## InGaZnO4 quenched into the amorphous state at 3 K ps⁻¹, H atom (neighbours In at 1.76 Å (which has 4 O); nearest O at 2.41 and 2.54 Å) at an O vacancy holding two H (charge 0; as two H on metals; the missing O was bonded to 1 In, 1 Ga and 2 Zn; nearest metals Ga at 1.9 Å, Zn at 2.2 Å, In at 2.4 Å, Zn at 2.5 Å and Ga at 3.5 Å)
LAK on r2SCAN geometries results
remark: such values missed their lab check, which had only other elements; a learned potential made the glass
²H QCC (C_Q): 0.057 MHz
EFG asymmetry parameter η: 0.07